Simulation summary

According to DFT-LDA, half-Heusler TiIrAs has a directional harmonic mean hole mass ⟨1/mh*⟩⁻¹ of 0.427 m_e.

According to OFR2, Y₂In₂S (R3̄m) has a N(E) within ~0.2 eV of EF of 0.615 states/eV per atom.

At the PET-OMat-S+D3(BJ) (machine-learned potential) level, SbOF (P21) (remark: without LO-TO splitting) shows a highest Γ-point phonon frequency of 634 cm⁻¹.

According to optPBE-vdW, LaFe2Ga2 (I4/mmm) (remark: without LO-TO splitting) has a highest Γ-point phonon frequency of 240 cm⁻¹.

At the PET-OMat-S (machine-learned potential) level, BeIn₂SnAs₂P₂ (C2) (under an applied pressure of 2 GPa) shows an atomic volume of 23.8 Å³/atom.

According to DFT (PBEsol), Au₂CrInO₄ (C2/m) (remark: not the ground state) has an average Au-site bond length (2 nearest neighbors) of 2.044 Å.

At the HSE06 hybrid DFT level, CrAl₄ (Im3̄m) shows a calculated E_gap of 0.26 eV.

At the r2SCAN meta-GGA level, Sc₃Rh₃Fe₂CoCd₃ (Imm2) (remark: doubtful: it relaxed to a cell whose proportions differ from the given one's by over 8%) shows an atomic volume of 16.2 Å³/atom.

According to r²SCAN+D4, NaSbO2 (C2/c) has an atomic volume of 15.1 Å³/atom.

At the DFT (PBEsol) level, CuMnAs (P4/nmm) (-1% (001) biaxial strain) (remark: not the ground state) shows a magnetization M of 0.89 μ_B/atom.

According to PBEsol+D3, Ca₃Zn₃BiP₂H₃ (R3) has an electron effective mass of 0.44 m_e.

At the DFT (PBEsol) level, Hf4PbGe (I422) shows an E_f of -0.31 eV atom⁻¹.

At the HSE06 hybrid DFT level, MgIr₂In (P4/mmm) shows a calculated E_gap of 0.00 eV.

At the vdW-DF3-opt1 level, Li₂TlI₃ (P4̄m2) (under an applied pressure of 3 GPa) shows a calculated E_gap of 2.39 eV.

At the HSEsol+SOC level, Cd₇S₆Se (R3m) shows a calculated E_gap of 1.42 eV.

According to HSE06 hybrid DFT, SrPtO₃ (Imma) (+2% (100) biaxial strain) has a lowest ω_opt(Γ) (< 0 if imaginary) of 115.9 cm⁻¹.

According to PET-OMat-S+D3(BJ) (machine-learned potential), Mg₅ZnS₃Se₃ (R3) has an atomic volume of 23.5 Å³/atom.

According to MACE-MPA-0 (machine-learned potential), LaGaAl (C2/m) has a lowest ω_opt(Γ) (< 0 if imaginary) of 67.94 cm⁻¹.

At the r2SCAN meta-GGA level, Sn₂Zn₂S₃Se (P3m1) shows an electron effective mass of 0.52 m_e.

According to r²SCAN+SOC, TaV5W2 (I4/mmm) has a N(E) within ~0.2 eV of EF of 1.324 states/eV per atom.

At the rSCAN level, MgCdTe2 (P4/mmm) shows a N(E) within ~0.2 eV of EF of 0.305 states/eV per atom and an average electron speed at the Fermi level of 3.550 10⁵ m/s.

At the r2SCAN meta-GGA level, InSbO₃ (R3m) shows an E_f of -1.60 eV atom⁻¹.

At the HISS level, InSbS (P2₁/m) shows a calculated E_gap of 1.64 eV.

According to r2SCAN meta-GGA, Mg₂CoZn₃ (R3̄m) has an E_f of -0.11 eV atom⁻¹.

At the r2SCAN meta-GGA level, PbSnSSe (P2/m) (uniaxial strain ε = -1% along [100]) (remark: without LO-TO splitting) shows a highest Γ-point phonon frequency of 204 cm⁻¹.

At the r2SCAN meta-GGA level, HfTi3Si2C6 (P3m1) shows a lowest ω_opt(Γ) (< 0 if imaginary) of 38.62 cm⁻¹, a directionally averaged lattice thermal conductivity κL at 300 K of 45.33 W/m-K, a lattice thermal conductivity κ⊥ (normal to c) at 300 K of 65.28 W/m-K and a κl,avg (300 K, no isotope scattering) of 48.65 W/m-K.

According to HISS, AgGaSSe (I2₁2₁2₁) has an atomic volume of 23.0 Å³/atom.

According to rVV10, ZrIr₂SSe₅ (Cm) (under an applied pressure of 4.5 GPa) has a N(E) within ~0.2 eV of EF of 0.487 states/eV per atom.

At the DFT (PBEsol) level, bixbyite-type Al₂O₃ shows a static relative permittivity of 9.9. Measurements on Al2O3 (α, R-3c) find a static permittivity of 9.6 (298 K, 99% alumina ceramic).

According to DFT (PBEsol), Ti2TaW5 (C2/m) (+3% biaxial strain in the (001) plane) has an atomic volume of 16.3 Å³/atom.

At the vdW-DF3-opt1 level, Pb₃Sn₃SeS₅ (Cm) (+1.5% (100) biaxial strain) shows a calculated min. direct gap of 0.986 eV.

At the DFT (PBEsol) level, AuIn (P4/nmm) shows a calculated E_gap of 0.00 eV. When AuIn (phase not stated) is measured, the band gap is 0 eV (a metal, no gap).